RbKZn2Br6 (space group C2/c) by r²SCAN+rVV10 → ΔEf -1.4 eV atom⁻¹
Hf3RuAl3Ge2 (space group P-62m) by r²SCAN → net spin magnetisation including spin-orbit coupling 0.08 μB per formula unit
Y2Ti3O9 (space group Pnma) by HSE → theoretical smallest valence-to-conduction band separation at the same k-point 3.91 eV, theoretical fundamental gap including spin–orbit effects 3.88 eV
Sr2Pt2GaSn3 (space group Cm) by r²SCAN → average Sr Bader charge 1.38 e, average Pt Bader charge -1.47 e, average Ga Bader charge 0.13 e, average Sn Bader charge 0.02 e